{"compound": "Ga4SbAs3", "space_group": "P-43m", "system": "interstitial Cl", "method": "the study of a defect (r2SCAN+rVV10, against HSE06's band edges)", "defect formation energy E_f (EF at midgap, most favorable chemical potentials) [eV]": 2.85, "interstitial E_f at EF = Eg/2 (elemental chemical potential) [eV]": 1.16}
{"compound": "Sc3Si5", "space_group": "P-62m", "system": "(11-20) surface", "method": "PBEsol", "E_surf [J/m^2]": 1.4}